Computed values

According to r²SCAN, Ra3Cr2H12 (No. 164) has a Cr-site μ_spin magnitude (incl. SOC) of 2.09 Bohr magnetons.